First-principles data

At the DFT-HSE06 level, In4Te2SeS in P3m1 (+0.5% uniaxial strain along [11-20]) (remark: doubtful: the step to a band edge, which was taken from another method's bands, may not hold here) shows a calculated minimum direct energy gap of 0.543 eV.
According to DFT-PBEsol, bismuth gallium oxide (BiGaO3) in P6_3/mmc has an atomic volume of 13 Å³/atom.
At the LDA (VWN) level, AgAu3O2 in R-3m shows a calculated minimum direct energy gap of 1.060 eV.
According to DFT-PBE, tin hafnium zirconium oxide (Sn3HfZr2O9) in Cmmm has an electron effective mass m* of 0.35 m_0.
According to DFT-PBE, Al7P2As5 in R3m has a calculated electronic band gap of 1.4 eV.
According to optB88-vdW, ordered Sn1.5Ge0.5SiN4 in Pm (+0.75% uniaxial deformation along [010]) has an electron effective mass m* of 0.23 m_0.
According to LDA (VWN), rock-salt ScN (cell parameters taken from HfN) has an electronic density of states near the Fermi level (within about 0.2 eV) of 0.029 states/eV per atom.
At the rVV10 level, niobium tungsten telluride (NbWTe4) in P-6m2 shows a ΔH_f of -0.2 eV per atom.
At the DFT-PBE level, cubic SrRuO3 in Pm-3m shows a net magnetic moment μ of 0.3 μB per atom. Experimentally, SrRuO3 (orthorhombic perovskite, Pnma) has a saturation moment per atom of 0.28 μB.
At the DFT (LDA) level, ordered Zr0.5Ti0.5Si in Cmmm (remark: doubtful: it includes the strain energy of another functional's geometry) shows a ΔH_f of -0.6 eV per atom.
According to DFT-PBEsol, ZnSnO2 in I4mm has a density of 5.630 g cm⁻³, a mean nearest-neighbour (NN) spacing of 2.091 Å, an a-axis lattice constant of 3.792 Å, a cell length c of 8.866 Å and a mean distance between the zinc site and the 4 closest atoms of 2.076 Å.
At the DFT-PBE level, ordered Ba0.5Ca0.5ZrO3 in I-42m (cell parameters taken from BaSrZr2O6) shows a mean nearest-neighbour (NN) spacing of 2.235 Å and a mean distance between the calcium site and the 8 closest atoms of 2.738 Å.